Computed values

[r²SCAN] RhAsTe (P213): νH = 0.232, polycrystalline longitudinal elastic wave velocity vl = 5.329 km/s, transverse elastic wave velocity in the polycrystal = 3.149 km/s, θD^el = 383.4 K
[N12] cubic MgY3O (Pm-3m, no. 221): νH = 0.190, polycrystalline longitudinal elastic wave velocity vl = 5.736 km/s, transverse elastic wave velocity in the polycrystal = 3.550 km/s, θD^el = 416.7 K